Simulation summary

When the band of the antisymmetric C-H stretch of CH2 bonded to C and O (the higher in wavenumber of 2 such; one mode per cell) at the reacting site after the step O-HfCl3* + glycol → O-HfCl2(OCH2CH2OH)* + HCl (earlier: HfCl4 binds at O-H and loses Cl as HCl) on α-cristobalite SiO2(101) surface with 4.9 single silanol groups per nm² (in-plane cell area of 1.6 nm²) is calculated with rev-vdW-DF2 (remark: such values missed their lab check in r2SCAN+rVV10; the product may have lower forms), the harmonic vibrational frequency is 3011 cm-1.